We ran r2SCAN+rVV10 on the band of the C-H stretch of CH bonded to two C and Ru (the higher in wavenumber of 2 such; one mode per cell) at the reacting site after the step Cu(acac)2 → Cu(acac)* + acac* on bare Ru(0001) (1.0 nm² cell) (remark: not checked against measurements; the product may have lower forms) and found that its integrated IR absorption intensity per cell, polarised along the surface normal is 2.2 km/mol.
When the band of the Si-O stretch of OH bonded to Si (mixed with the bend of OH bonded to Si; motion of the slab's own bonds; 5 modes per cell) at the reacting site before the step O-H* + RuCp2 → O-Ru(C5H5)* + CpH on α-cristobalite SiO2(101) with 4.9 single silanols per nm² (1.6 nm² cell) is calculated with rev-vdW-DF2 (remark: not checked against measurements), the integrated IR absorption intensity per cell, polarised along the surface normal is 320 km/mol.
When the band of the symmetric Si-C stretch of CH3 bonded to Si (one mode per cell) at the reacting site after the step SiMe2(NMe2)2 → SiMe2(NMe2)* + NMe2* on bare α-Al2O3(0001) (1.4 nm² cell) is calculated with rev-vdW-DF2 (remark: not checked against measurements; other bonds also changed, which the equation doesn't show; the product may have lower forms), the integrated IR absorption intensity per cell, polarised along the surface normal is 4.1 km/mol.
We ran r2SCAN+rVV10 on the band of the wag of SiH2 bonded to Ge and Si (mixed with the twist of SiH2 bonded to Ge and Si; one mode per cell) at the reacting site after the step Si2H6(g) → Si2H5* + H* (at the two atoms of one dimer (bare Si and bare Ge)) on Si(001)-2×1 surface without adsorbates (computational cell 2.4 nm² in area) (remark: not checked against measurements; the product may have lower forms) and found that its integrated IR absorption intensity per cell, polarised along the surface normal is 2.1 km/mol.